Crystal, Case, Method, Remark, Result
OH-terminated amorphous SiO₂ (4.1 OH nm⁻²), "reaction Ru(tmm)(CO)3 → Ru(tmm)(CO)2* + CO (Ru(tmm)(CO)3 = tricarbonyl(trimethylenemethane)ruthenium) at a full inhibitor layer of (3-aminopropyl)triethoxysilane (bound by APTES + H* → SiC7H18NO2* + C2H6O; 1.4 per nm²), 1.45 nm² cell, gas at 10 Pa", transition-state theory on HSE06-D3(BJ)//r²SCAN+rVV10, "not checked against measurements; from a constrained structure, not a true saddle; one patch of a glass that a learned potential made; the slab has a lower form; with estimated vibrations", "log10 of the first-order rate constant for reaction of the adsorbed species, in s⁻¹, at 250 °C -9.7"
"amorphous Si₃N₄ film surface with NH₂ and NH site densities of 4.3 and 4.3 nm⁻², respectively", "reaction [C2H3O2]* + MoO2Cl2 → Cl* + [C2H3O2]MoO2Cl at a full inhibitor layer of acetic acid (bound by AcOH + NH2* → C2H3O2* + NH3; 4.3 per nm²), 1.16 nm² cell, gas at 10 Pa", transition-state theory on ωB97M-V//r²SCAN+rVV10, "not checked against measurements; from a constrained structure, not a true saddle; its edge-sharing tetrahedra may be unusually reactive; one patch of a glass that a learned potential made; the slab has a lower form; with estimated vibrations", "log10 of the first-order rate constant for reaction of the adsorbed species, in s⁻¹, at 400 °C -1.2"